Simulation summary

MFM capacitor at 0 V (ferroelectric: Pca21 Hf0.5Zr0.5O2 (111), both electrodes: Rh (111)), 6 cation planes thick, ordered alloy, fcc Rh strained to fit the film, abrupt single-domain model, polarization counted from cubic fluorite, with 1/2 O added and 1/2 H added for each outermost cation at its top interface, polarized away from the top interface by r²SCAN+rVV10 (remark: not checked against measurements; includes any change in the interface's reconstruction) -> ΔEOH relative to the stoichiometric interface, O2 and H2 references at 0 K, uncorrected -2.46 eV per OH added
amorphous oxide of In and Ga in the atomic ratio 1:1, In atom (with a share of the trapped electrons; neighbours O at 2.09, 2.11, 2.40 and 2.40 Å; nearest metal In at 2.80 Å; 2.63 Å from the defect) at interstitial H (charge -1; as a hydroxyl; nearest metals In at 2.5 Å, In at 2.5 Å, In at 2.6 Å, In at 2.8 Å and Ga at 3.0 Å) by r²SCAN ΔSCF (remark: not checked against measurements; a learned potential made the glass; metals trap two of the electrons, and in HSE06 such forms are almost never as stable as charge +1; includes a lasting rearrangement of the glass; without the cell's charged background, about 0.2 eV higher per unit of positive charge) -> ΔEB(In 3d) with respect to the pristine-film In average -0.06 eV
cubic Sc2O3 in Ia-3, Al on Sc's site next to Al on Sc's site, charge +1, C1 symmetry, atom: the defect's Al with the shorter distance to its nearest O, with 5 O as neighbours by PBEsol at r²SCAN's lattice -> Einstein frequency along the stiffest axis (all other atoms fixed) 364 cm⁻¹
copper dialuminide in I4/mcm, suspended (101)-oriented film, 0.75 nm in thickness,, 12-atomic-layer slab, both surfaces Al-terminated, unrelaxed spacing of 0.34 Å to the subsurface Cu layer, ordered F adlayer (4.3 atoms/nm²) on the top surface, T = 300 K, transport along [010] by r2SCAN meta-GGA (remark: not checked against measurements) -> ballistic conductance per unit width 6.14 G₀/nm, ballistic conductance per unit cross-sectional area 0.635 ×10¹⁵ S/m², per-area ballistic conductance ratio (G/A)/(G/A)_bulk 0.684, electrical conductivity normalized to the bulk value for the same constant relaxation time 0.337, ballistic conductance ratio G/G_clean (same crystallographic direction) 0.945
surface reaction AlH(CH3)2(ads) → Al(CH3)2(ads) + H(ads) on Al/Sc-terminated Al3Sc(111) with 10.3 Sc adatoms per nm², 1.16 nm² surface supercell by RPBE//rev-vdW-DF2 (remark: the clean surface was searched harder than the layer; the clean surface's value is doubtful) -> change in apparent activation energy relative to the clean surface, both measured from the gas phase -0.74 eV
amorphous multicomponent oxide with In, Ga and Zn cations in a mole ratio of 2:1:1, O atom (neighbours In at 2.12 Å (which has 5 O), In at 2.19 Å (6 O), In at 2.20 Å (6 O), In at 2.24 Å (6 O)), pristine structure from quench run 8, 1 eV line broadening, absolute energy scale set by the measured peak of ZnO by LAK with a full core hole on r²SCAN geometries (remark: not checked against measurements; a learned potential made the glass) -> maximum cross-section σ_max of the 1st of 2 O K-edge absorption peaks 1.28 Mb, cross section at the 2nd of 2 maxima in the O K-edge NEXAFS 0.81 Mb
aqueous conversion of [Cd(C2HO4)(H2O)5]⁺ (octahedral, singlet, ligand bound by 1 carboxyl O, protonated at carboxyl O) to [Cd(C2HO4)(H2O)4]⁺ (octahedral, singlet, ligand bound by 2 carboxyl O, protonated at carboxyl O), balanced by liquid water; ligand, in any protonation state: oxalate by LC-ωPBE-D3(BJ)/SMD//B3LYP-D4 with no outer waters (remark: not checked against measurements) -> standard Gibbs free energy change at 25 °C -7.3 kJ/mol
Co diffusion along the Σ7 (21-30)[0001] symmetric tilt grain boundary in hcp Ru by RPBE (remark: the same calculation in r2SCAN missed its lab check; may depend on the cell's width) -> activation energy for diffusion along [0001] (including any defect formation energy) 1.99 eV, change in diffusion activation energy from bulk to boundary (direction of lowest activation energy) -2.59 eV, activation enthalpy of s·δ·Dgb relative to volume diffusion, lowest-energy direction -3.01 eV
non-crystalline Ga2O3, O atom (bonded to 3 Ga at 1.83 to 1.91 Å) (the 5th highest in coupling of 5 such), undefected host, quenched structure no. 5 by r2SCAN meta-GGA (remark: such values missed their lab check; a learned potential made the glass) -> ¹⁷O quadrupole coupling C_Q (eQV_zz/h) 5.62 MHz, η (EFG) 0.15
Si dangling-bond defect of the Si_2O≡Si type near the interface of HfSiO4 on Si(001), 0.7 Å into the Si from interface 1, the upper (001) face of Si against HfSiO4, total charge +1, reaction: Si-H + H in a bond of the channel → bare Si + H2 by HSE06 hybrid DFT (remark: one path at one site in one model; this method missed its lab check) -> energy of the transition state with respect to a lone neutral dangling bond, a free H2 molecule and a hole at the Si VBM 0.41 eV, product-state energy referenced to the neutral dangling bond alone, gaseous H2 and a hole at the valence band edge of Si -0.28 eV
V_Si near the SiO2/Si0.5Ge0.5(001) interface (Si0.5Ge0.5 strain-relaxed), 0.8 Å into the Si0.5Ge0.5 from interface 2, at a site bonded to 1 Ge + 2 O + 1 Si by HSE06 hybrid DFT (remark: one site in one model; the defect moves or rebonds away from this site; this method missed its lab check) -> isotropic HFCC (29Si) of the atom with the largest spin population, charge state -1 -434.6 MHz
HfN/Zn0.67Mg0.33O/HfN stack in short circuit ((0001)-oriented wurtzite film, N-terminated (111) electrodes), ordered-alloy slab of 8 cation planes, minority cations forming zigzag chains, NaCl-structure HfN strained to fit the slab, abrupt single-domain approximation, interface where the polarization points into the slab by r²SCAN+rVV10 (remark: not checked against measurements; an electrode reconstructed) -> area-normalised count of contacts from film oxygen to electrode hafnium 11.0 per nm², shortest contact distance between film O and electrode Hf atoms 2.20 angstrom, mean contact distance d(O_film–Hf_electrode) 2.26 angstrom, area-normalised count of contacts from film zinc to electrode hafnium 7.3 per nm², shortest contact distance between film Zn and electrode Hf atoms 2.95 angstrom, mean contact distance d(Zn_film–Hf_electrode) 2.95 angstrom
molybdenum vacancy on Si-terminated C11b MoSi2(112), outermost atoms shifted to the lowest-energy configuration found without enlarging the as-cut cell by r2SCAN meta-GGA (remark: not checked against measurements; its lowest form is Si vacancy plus Mo vacancy plus Si adatom; a lower form of the defect may exist; may depend on the cell's size; uses lower magnetic states in which it wasn't relaxed; this form of the face wouldn't be stable in equilibrium; may not be converged with the cell's size) -> effective formation energy E_f,eff at T = 300 °C, referenced to the stoichiometric bulk 1.45 eV
CuZn in Pm-3m, decohesion between adjacent (111) planes, cleaved with a step, in-plane cell dimensions 4.13 × 7.15 Å by PBEsol on rescaled r²SCAN geometries (remark: not checked against measurements; may depend on the slab's thickness) -> relaxed work of separation W_sep for the lowest-energy structure found with r2SCAN (both surfaces combined) 3.18 J/m2
amorphous Ga-Zn oxide (Ga:Zn = 1:2), Zn atom (bonded to 4 O; to 5 O without the defect; 3.87 Å from the defect) at interstitial H (charge -1; as a hydroxyl; nearest metals Zn at 2.3 Å, Zn at 2.4 Å, Zn at 2.6 Å, Zn at 2.7 Å and Ga at 3.0 Å) by r2SCAN meta-GGA (remark: not checked against measurements; a learned potential made the glass; metals trap two of the electrons, and in HSE06 such forms are almost never as stable as charge +1; includes a lasting rearrangement of the glass; without the cell's charged background, about 0.2 eV higher per unit of positive charge; with the core hole its sign may differ) -> initial-state Zn 1s core-level binding energy shift relative to the Zn average in the defect-free film 0.33 eV, initial-state zinc 1s core-electron binding energy minus that of the same atom without the defect 0.29 eV
amorphous multicomponent oxide with In, Ga and Zn cations in a mole ratio of 1:4:1, O atom (bonded to 3 Ga; 2.77 Å from the defect) at an O vacancy holding one H (charge -1; as H on metal; the missing O was bonded to 2 Ga and 1 Zn; nearest metals Zn at 1.6 Å, Ga at 1.7 Å, Ga at 1.9 Å, Ga at 3.2 Å and Ga at 3.2 Å) by HSE06 on r²SCAN geometries (remark: such values missed their lab check; a learned potential made the glass; metals trap two of the electrons, and in HSE06 such forms are almost never as stable as charge +1) -> ¹⁷O quadrupole coupling C_Q (eQV_zz/h) 6.25 MHz
MgO in Fm-3m, Li on Mg's site next to N on O's site, charge +3, spin 1/2, about Cs symmetry, nucleus: O with 1 N at 1.36 Å and 4 Mg at 2.13 to 2.41 Å, 1.36 Å from the atom with the most spin, mean of 2 alike by HSE06 hybrid DFT -> smallest-magnitude principal value of the ¹⁷O hyperfine tensor 9.94 MHz, oxygen-17 hyperfine interaction tensor eigenvalue with the middle absolute value 12.4 MHz, principal component of A(¹⁷O) with the largest absolute value -78.2 MHz, A_iso^core(¹⁷O) 22.5 MHz
the reaction Ir(EtCp)(CO)2* → Ir(CO)2* + (EtCp)* on Ir(111) precovered with 5.6 CO per nm², 1.61 nm² cell by r²SCAN+rVV10//rev-vdW-DF2 (remark: the same calculation in rev-vdW-DF2 missed its lab check on clean surfaces' barriers; it binds differently on the clean surface) -> change in apparent activation energy relative to the clean surface, both measured from the gas phase 0.80 eV
bare (110)-oriented Mo, gain peak (mostly the Si-H stretch of SiH bonded to three Mo) in the infrared difference spectrum (after less before, reacting groups only, field normal to the surface, 20 cm-1 line width) of the step SiH4 → SiH3* + H*, 1.1 nm² supercell by r²SCAN+rVV10 (remark: such values missed their lab check in r2SCAN+rVV10; the product may have lower forms) -> harm. freq. 2198 cm⁻¹
amorphous oxide of Ga and Zn in the atomic ratio 2:1, Ga atom (neighbours O at 1.85, 1.92, 1.93, 1.93 and 2.07 Å; nearest metal Ga at 2.88 Å; 2.37 Å from the defect) at interstitial H (charge +1; as a hydroxyl; nearest metals Zn at 2.4 Å, Ga at 2.4 Å, Ga at 2.5 Å, Zn at 2.6 Å and Ga at 2.7 Å) by r²SCAN ΔSCF (remark: not checked against measurements; a learned potential made the glass; without the cell's charged background, about 0.2 eV higher per unit of positive charge) -> ΔEB(Ga 2p) with respect to the pristine-film Ga average -0.03 eV
Hf-site In in amorphous Hf41Si11N48, site-averaged by PBEsol on r²SCAN geometries (remark: not checked against measurements; a learned potential made the glass; some hops differ from the host atom's; sites were chosen for an easy hop of the host's atom) -> E_bind to an adjacent Hf vacancy (> 0 for attraction) 0.04 eV
gaseous RuCl(OH), name: chloro(hydroxo)ruthenium by binary-encounter-Bethe (BEB) theory on Hartree-Fock orbitals with an ωB97M-V threshold (remark: not checked against measurements) -> total electron-impact ionization cross section at 10 eV 0.00357 Å²
H-terminated Si(001)-(2×1) under −1.5% in-plane strain, neutral Pb atom on Si's site, surface cell area 2.29 nm² by ωB97M-V//r²SCAN+rVV10 (remark: r2SCAN+rVV10 missed its lab check) -> ΔE(9→top), negative when favorable -0.12 eV, E_seg(9→2), negative = favourable -0.23 eV, segregation energy to the 3rd atomic layer from the 9th, between the dimer rows (negative = energetically favored) -0.29 eV, ΔE_seg (L9 → L3, sub-dimer-row site), <0 favourable 0.07 eV, ΔE_seg (L9 → L4, trough site between dimer rows), <0 favourable -0.25 eV, segregation energy from layer 9 to layer 4 (beneath a dimer row), negative if favorable 0.18 eV
bare cubic TaN(100), distorted, reaction HfCl3* → HfCl2* + Cl* (further dissociation; following HfCl4 → HfCl3* + Cl*; the grafted Hf is bonded to one N of the surface), surface cell area 1.54 nm² by transition-state theory on rev-vdW-DF2//r²SCAN+rVV10 (remark: not checked against measurements; its electronic state is in doubt; the ideal slab's distortion is peculiar to this cell) -> log10(k/s⁻¹) at 100 °C 5.6, log10(k/s⁻¹) at 200 °C 7.0, log10(k/s⁻¹) at 300 °C 8.0, log10(k/s⁻¹) at 400 °C 8.7
freestanding monolayer h-BN with adsorbed Si2H6, 0.74 intact molecules per nm² by HSE06-D3//r²SCAN+rVV10 (remark: not checked against measurements) -> binding energy to the surface (negative if bound) -0.35 eV
oxidation of the Si–Ge bond in the SiGe cluster model SiH(GeH3)(OH)-GeH3 by ClO⁻ in water, alternative path (not the lowest found) via multi-step oxidation, 3 extra explicit waters, 1 M etchant by r²SCAN-D4/SMD//B3LYP-D4 (remark: this method missed its lab check; only the oxidant's O transfer was searched, and its Cl transfer may be much faster; ωB97M-V's barriers for Ge and SiGe are far above those from measured etch rates) -> Gibbs free energy barrier at 25 °C (largest rise from the reactants or any preceding minimum) 36.1 kJ/mol
CoCl2(10-14) surface with one added formula unit of CoCl2, reaction Co(DME)* + 2 Cl* → CoCl2(DME)(g) (DME = 1,2-dimethoxyethane) at the added Co atom (originally bonded to 4 Cl), surface unit cell of 1.49 nm² by ωB97M-V//r²SCAN+rVV10 (remark: not checked against measurements) -> E_des of the etch product 1.88 eV
bare monoclinic HfO2(-111), ligand transfer O* + WOF4 → O-WOF3* + F*, which hands F to a top Hf atom (originally bonded to 6 O), 1.31 nm² cell by ωB97M-V//r²SCAN+rVV10 (remark: not checked against measurements; a higher saddle may lie on the way; the saddle covers only part of the step; the saddle may be that of another motion) -> Ea from the adsorbed state 0.54 eV, energy of the TS referenced to the separated reactants -2.88 eV, reverse activation energy 0.15 eV
N substituting for O near the a-SiO2/a-InGaZnO4 interface, in the amorphous InGaZnO4, 6.3 Å away from interface 2 by r2SCAN meta-GGA (remark: one site in one model; shallow levels aren't counted; includes a wider rearrangement of the stack; a more oxidized form may be more stable; its depth differs with its charge) -> equilibrium charge state for EF = E_VBM of a-InGaZnO4 5 e, stable charge state at the CBM of amorphous InGaZnO4 -1 e
gaseous SeCl(OiPr), name: chloro(isopropoxo)selenium by binary-encounter-Bethe (BEB) theory on G0W0 levels//ωB97X-D3(BJ) (remark: not checked against measurements) -> total electron-impact ionization cross section at 70 eV 17.9 Å², total electron-impact ionization cross section at 100 eV 17.3 Å², total electron-impact ionization cross section at 200 eV 13.5 Å², total electron-impact ionization cross section at 500 eV 7.87 Å², total electron-impact ionization cross section at 1000 eV 4.75 Å²
fluorinated (-111) surface of monoclinic ZrO2 with 18.0 F atoms per nm², ligand transfer F* + CCl4 → Cl* + CFCl3, which hands Cl to a top Zr atom (originally bonded to 5 F and 3 O), surface unit cell of 1.33 nm² by RPBE//r²SCAN+rVV10 (remark: not checked against measurements; the starting site has a lower form; the surface is metastable, as it has a lower form) -> binding energy of the reactant on the surface before reaction (negative if bound) 0.33 eV, E(adsorbed products) − E(separated reactants) 1.63 eV, ΔE_rxn (separated reactants → separated products, lowest-energy surface configuration found) 0.33 eV
SiCO glass without hydrogen (carbon content 9 at.%, represented by Si42C10O64), reaction Si-C + HBr → Si-Br + H-C of one molecule with one Si-C bond, one representative site: d(Si–C) = 1.89 Å, attacked Si neighbors 2 O + 2 C, leaving C neighbors 4 Si, ∠Si–C–Si = 82°, 112°, 120° from this bond by transition-state theory on r²SCAN+rVV10 (remark: not checked against measurements; the glass is a bond-switching model; may be several orders of magnitude too high; no tunnelling or back reaction) -> intrinsic rate constant at 25 °C with the molecule in place at the bond (log10 of the value in s⁻¹) -44.4, base-10 logarithm of the per-bond reaction rate in s⁻¹ under equilibrium with the gas phase (p = 1 bar, T = 25 °C) -44.7